First-principles data

When paraelectric antimony sulfide iodide is calculated with r2SCAN+rVV10, the energy above hull is 0.0 meV/atom, the cohesive energy is 2.82 eV/atom, the density is 5.17 g/cm³ and the formation energy with spin-orbit coupling is -0.366 eV/atom. In the lab, it shows a density of 5.33 g/cm³ (308 K, X-ray). In the lab, SbSI (phase not stated) shows a formation enthalpy of -25.4 kcal/mol, or -0.367 eV/atom (vapour pressure measurement).
We ran r2SCAN+rVV10 on YbIF (P6̄2m) and found that its mean Bader charge (Yb) is 1.59 e, its mean Bader charge (I) is -0.76 e and its mean Bader charge (F) is -0.84 e.
When TiRu₄Sn₃ (I4/mmm) is calculated with DFT (r2SCAN) (remark: metallic, and in good metals electrons carry most of the heat), the bulk over shear modulus is 2.26, the longitudinal sound speed is 5.60 km/s, the transverse sound speed is 2.95 km/s, the mean sound speed is 3.30 km/s, the Debye temperature is 391 K and the minimum lattice thermal conductivity is 1.0 W/(m K).
We ran DFT (r2SCAN) on Sc₂Ni₃Ga₅ (Cmc2₁) and found that its resistivity times mean free path along worst axis is 65.0 ×10⁻¹⁶ Ω m².
When cubic Laves phase CaRh₂ is calculated with DFT (r2SCAN), the electrons per atom (filled shells, Rh 4d) is 8.5 and the band centre from the Fermi level (filled shells, Rh 4d) is -2.16 eV.
We ran DFT (r2SCAN) on TaZn (P4/mmm) and found that its states at the Fermi level per eV per atom of its element (Ta 5d) is 0.91 and its states at the Fermi level per eV per atom of its element (Zn 3d) is 0.018.
We ran hybrid DFT (HSE06) on Rb₄LaNd₃Se₈ (R3̄m) (remark: 4f levels left out) and found that its theoretical band gap is 2.73 eV.
When Na4ZnP6O18·6H2O (P-1) is calculated with DFT (r2SCAN), the bulk modulus is 32 GPa.
We ran DFT (r2SCAN) on Ag₄InGa (C2/m) and found that its permittivity at 633 nm (ε1) is -13 and its permittivity at 633 nm (ε2) is 14.
We ran r2SCAN+rVV10 on aluminum thiophosphate (P1̄) and found that its theoretical least direct gap is 2.82 eV.
When C₁₂H₁₈Br₂N₂O₂ (P1̄) is calculated with r2SCAN+rVV10, the distance to the next valence band is 0.00 eV.
When Sc₆PtCu₂ (Immm) is calculated with DFT (r2SCAN), the net spin moment (with spin-orbit coupling) is 0.46 μB per formula unit.
When LaSc₂Ga₆ (P6/mmm) is calculated with DFT (r2SCAN), the quadrupole coupling size (Sc) is 3.83 MHz, the highest NQR line (Sc) is 0.821 MHz, the field gradient Vzz (Ga) is -3.09 ×10²¹ V/m², the field gradient's asymmetry (Ga) is 0.12, the quadrupole coupling size (Ga) is 12.8 MHz and the highest NQR line (Ga) is 6.40 MHz.
We ran DFT (r2SCAN) on Ba₂AuO₃ (Cmcm) and found that its electron mass (along c) is 0.91 m_e, its electron mass (along a) is 1.3 m_e and its electron mass (along b) is 1.6 m_e.
When La2ScMg5 (I4/mmm) is calculated with DFT (r2SCAN), the absorption of a small sphere in water (400 to 700 nm) is 22 μm²/μm³ and the absorption of a small sphere in water (700 to 1350 nm) is 4.8 μm²/μm³.
We ran DFT (r2SCAN) on Tm₄Mn₄Sn₇ (I4/mmm) and found that its field gradient Vzz (Mn) is -1.29 ×10²¹ V/m², its field gradient's asymmetry (Mn) is 0.30, its quadrupole coupling size (Mn) is 10.3 MHz and its highest NQR line (Mn) is 3.05 MHz.
When CoPdSe3 (P-1) is calculated with hybrid DFT (HSE06), the theoretical band gap is 0.00 eV.
We ran r2SCAN+rVV10 on C₁₀H₁₃NO₃ (P1̄) and found that its energy above hull is 186 meV/atom, its cohesive energy is 4.75 eV/atom and its density is 1.45 g/cm³.
When K₅CoO₂S (P4/mmm) is calculated with hybrid DFT (HSE06), the theoretical band gap is 2.36 eV.
When C4H4Br2CuN8O6 (P21/c) is calculated with r2SCAN+rVV10, the elastic constant (C11) is 120 GPa, the elastic constant (C12) is 46.5 GPa, the elastic constant (C13) is 15.7 GPa, the elastic constant (C22) is 46.0 GPa, the elastic constant (C23) is 14.5 GPa and the elastic constant (C33) is 31.4 GPa.
We ran DFT (r2SCAN) on La6Sb4O12Te3 (Fd-3m) and found that its volume is 19.4 Å³ per atom.
When BaMg₄AgIn₂ (R3̄m) is calculated with DFT (r2SCAN), the absorption of a small sphere in water (400 to 700 nm) is 9.8 μm²/μm³ and the absorption of a small sphere in water (700 to 1350 nm) is 3.6 μm²/μm³.
We ran DFT (r2SCAN) on SmPtP (P6̄m2) and found that its states at the Fermi level is 0.43 per eV per atom.
We ran DFT (r2SCAN) on Sr₃Al₂ZrO₈ (P3̄m1) and found that its formation energy is -3.31 eV per atom.
We ran DFT (r2SCAN) on Ti₄Mn₃Rh (Pmmm) and found that its reflectance (450 nm) is 51 %, its reflectance (550 nm) is 51 %, its reflectance (633 nm) is 53 % and its reflectance (650 nm) is 54 %.
When TaCrPd₆ (P4/mmm) is calculated with DFT (r2SCAN), the volume is 15.1 Å³ per atom.
We ran DFT (r2SCAN) on La₂Pd₉In (Cmmm) and found that its mean Bader charge (La) is 1.69 e, its mean Bader charge (Pd) is -0.44 e and its mean Bader charge (In) is 0.55 e.
We ran DFT (r2SCAN) on Ca₃Mg₇Ag₂ (R3̄m) and found that its colour CIELAB (L*) is 90, its colour CIELAB (a*) is 3, its colour CIELAB (b*) is 8 and its colour CIELAB (C*) is 8.
When NaCo2F5 (Cmcm) is calculated with r2SCAN+U, the volume is 12.8 Å³ per atom.
When Sr₃LaAu₄ (Im3̄m) is calculated with DFT (r2SCAN), the formation energy is -0.78 eV per atom.
When SrY2H8 (Immm) is calculated with DFT (r2SCAN), the nearest neighbours (H–H) is 2.19 Å, the nearest neighbours (Y–H) is 2.21 Å and the nearest neighbours (Sr–H) is 2.39 Å.
We ran DFT (r2SCAN) on Ba₂NiRh₂ (Immm) and found that its field gradient Vzz (Ba) is -12.4 ×10²¹ V/m², its field gradient's asymmetry (Ba) is 0.44, its quadrupole coupling size (Ba) is 70.5 MHz, its highest NQR line (Ba) is 36.4 MHz, its field gradient Vzz (Ni) is 3.15 ×10²¹ V/m² and its field gradient's asymmetry (Ni) is 0.88.